DFT results

A neutral scandium antisite on the rhodium site (14-fold site) in rhombohedral CuRh4Sc3 in R-3m (32-atom cell) was studied in vdW-DF2, where its electronic DOS in a window of about ±0.4 eV centered on the Fermi energy equals 0.437 states/eV per atom.

A neutral oxygen interstitial in trigonal SnAl2Sr3O9 in P-3m1 (45-atom cell) was studied in r2SCAN, where its electronic DOS in a window of about ±0.4 eV centered on the Fermi energy equals 0.513 states/eV per atom.

monoclinic InTlCo3O8 in Cm was studied in r2SCAN+rVV10, where its electronic DOS in a window of about ±0.4 eV centered on the Fermi energy equals 0.515 states/eV per atom, its spin polarization ratio near the Fermi energy equals -43.81 %, its largest local spin magnetic moment μ_spin equals 0.321 μ_B and its enthalpy of mixing ΔH_mix from the C2/m end members Co3In2O8 and Co3Tl2O8 equals 4.594 meV atom⁻¹.

Within r2SCAN, orthorhombic GaRu2Y5 in Fmmm is found to have an electronic DOS in a window of about ±0.4 eV centered on the Fermi energy of 0.718 states/eV per atom.

cubic Rh4YSm3 in Im-3m was studied in LDA, where its electronic DOS in a window of about ±0.4 eV centered on the Fermi energy equals 3.399 states/eV per atom, its spin polarization ratio near the Fermi energy equals 85.08 % and its largest local spin magnetic moment μ_spin equals 5.425 μ_B.

Within r2SCAN, orthorhombic AuAg5Ti4 in Amm2 is found to have an electronic DOS in a window of about ±0.4 eV centered on the Fermi energy of 0.667 states/eV per atom, a spin polarization ratio near the Fermi energy of 11.49 % and a largest local spin magnetic moment μ_spin of 0.815 μ_B.

Within TM, a neutral nickel-site vacancy (16-fold site) in cubic Ni5Ta in F-43m (24-atom cell) is found to have an electronic DOS in a window of about ±0.4 eV centered on the Fermi energy of 0.860 states/eV per atom.

A neutral platinum-site vacancy (site 1 of 5) in tetragonal AgPt12Mg3 in P4/mmm (32-atom cell) was studied in r2SCAN, where its electronic DOS in a window of about ±0.4 eV centered on the Fermi energy equals 0.735 states/eV per atom.

triclinic AlIn2Sb3 in P1 was studied in PBEsol, where its electronic DOS in a window of about ±0.4 eV centered on the Fermi energy equals 0.398 states/eV per atom.

Within PBEsol, V2FeCoPtNi3 in Imm2 is found to have an electronic DOS in a window of about ±0.4 eV centered on the Fermi energy of 0.977 states/eV per atom, a spin polarization ratio near the Fermi energy of -17.33 %, a largest local spin magnetic moment μ_spin of 2.738 μ_B and an enthalpy of mixing ΔH_mix from the I4mm end members V2Fe2PtNi3 and V2Co2PtNi3 of -14.91 meV atom⁻¹.

Cadmium at the indium position (site 1 of 2) in trigonal In3Y9O2 in P-3m1 (1 in 6) was studied in PBEsol, where its electronic DOS in a window of about ±0.4 eV centered on the Fermi energy equals 0.756 states/eV per atom.

Neutral carbon at an interstitial site in tetragonal MoTa5 in P4/mmm (24-atom cell) was studied in r2SCAN, where its electronic DOS in a window of about ±0.4 eV centered on the Fermi energy equals 0.923 states/eV per atom.

Within r2SCAN+rVV10, Ge substituting for Ga (6-fold site) in Ni6Ga8Al in R-3 (1 in 16) is found to have an electronic DOS in a window of about ±0.4 eV centered on the Fermi energy of 0.260 states/eV per atom.

Phosphorus at the selenium position in monoclinic Cu5Se2O in P21/m (1 in 8) was studied in LDA, where its electronic DOS in a window of about ±0.4 eV centered on the Fermi energy equals 0.375 states/eV per atom.

A neutral Pd vacancy (site 4 of 4) in MgPt2Pd8 in P-1 (33-atom cell) was studied in PBEsol, where its electronic DOS in a window of about ±0.4 eV centered on the Fermi energy equals 1.274 states/eV per atom.

Oxygen at the nitrogen position (site 1 of 5) in trigonal Al3Ga3N5Sb in P3m1 (20% O) was studied in r2SCAN+rVV10, where its electronic DOS in a window of about ±0.4 eV centered on the Fermi energy equals 0.086 states/eV per atom.

Within r2SCAN, zirconium at the platinum position (next to 3 Pt and 3 Te) in mitrofanovite Pt3Te4 (1 in 12) is found to have an electronic DOS in a window of about ±0.4 eV centered on the Fermi energy of 0.360 states/eV per atom.

Nitrogen at the sulfur position in triclinic Pt4SSe6Te in P1 (1 in 4) was studied in HSE06, where its electronic DOS in a window of about ±0.4 eV centered on the Fermi energy equals 0.104 states/eV per atom.

orthorhombic PtIr3Mo2W2 in Pmm2 was studied in r2SCAN+SOC, where its electronic DOS in a window of about ±0.4 eV centered on the Fermi energy equals 0.553 states/eV per atom.

Within MS-PBEl, a neutral antimony antisite on the phosphorus site in hexagonal Ti4C2SbP in P-6m2 (32-atom cell) is found to have an electronic DOS in a window of about ±0.4 eV centered on the Fermi energy of 0.490 states/eV per atom.

Within rev-vdW-DF2, lanthanum at the lutetium position in hexagonal CuLuSi in P63/mmc (1 in 8) is found to have an electronic DOS in a window of about ±0.4 eV centered on the Fermi energy of 0.400 states/eV per atom.

Lead at the bismuth position (site 2 of 4) in tetragonal Bi8Ni3La4 in P-4m2 (1 in 16) was studied in r2SCAN, where its electronic DOS in a window of about ±0.4 eV centered on the Fermi energy equals 0.647 states/eV per atom.

Within HSE06, Se substituting for S (site 3 of 3) in La3TiAlS7 in P63 (1 in 14) (remark: doubtful: the cells may be in different spin or electronic states, so their differences needn't come from the stated change) is found to have an electronic DOS in a window of about ±0.4 eV centered on the Fermi energy of 0.006 states/eV per atom.

Tin at the gallium position in hexagonal GaSc3O in P63/mmc (1 in 6) was studied in OFR2, where its electronic DOS in a window of about ±0.4 eV centered on the Fermi energy equals 0.802 states/eV per atom.

A neutral silicon-site vacancy (site 5 of 6) in monoclinic Ni4Pd3PtSi8 in Pm (32-atom cell) was studied in PBEsol, where its electronic DOS in a window of about ±0.4 eV centered on the Fermi energy equals 0.264 states/eV per atom.

Within PBEsol+D3(BJ), bismuth at the indium position in α′-InAg3 in Pm-3m (1 in 8) (remark: doubtful) is found to have an electronic DOS in a window of about ±0.4 eV centered on the Fermi energy of 0.328 states/eV per atom.

Within PBEsol, antimony at the nickel position in L12 Ni3Ge in Pm-3m (4.17% Sb) is found to have an electronic DOS in a window of about ±0.4 eV centered on the Fermi energy of 0.629 states/eV per atom.

hexagonal BiSn2Cu3 in P63/mmc was studied in LDA, where its electronic DOS in a window of about ±0.4 eV centered on the Fermi energy equals 0.395 states/eV per atom.

orthorhombic AlZr3S in Cmcm was studied in HSE06, where its electronic DOS in a window of about ±0.4 eV centered on the Fermi energy equals 0.520 states/eV per atom.

LaPtCu4 in F-43m was studied in HSEsol, where its electronic DOS in a window of about ±0.4 eV centered on the Fermi energy equals 0.387 states/eV per atom.

A neutral Mo vacancy (site 5 of 7) in W2Mo13 in P-1 (30-atom cell) was studied in HSE06, where its electronic DOS in a window of about ±0.4 eV centered on the Fermi energy equals 0.481 states/eV per atom.

B substituting for Si (site 1 of 4) in Ge2Si2C in Imm2 (1 in 20) was studied in GFN1-xTB (tight binding), where its electronic DOS in a window of about ±0.4 eV centered on the Fermi energy equals 0.139 states/eV per atom.